crystal; space group; system; theory; remark; displacement of Y from the lattice site [Å]
wurtzite indium nitride; -; yttrium replacing indium, neutral charge state; r²SCAN; -; 0.03
C (carbon); Fd-3m; substitutional yttrium impurity, charge state +1; r²SCAN; "rough, as its electronic state depends on the k-points; its structure depends on the supercell's size"; 0.27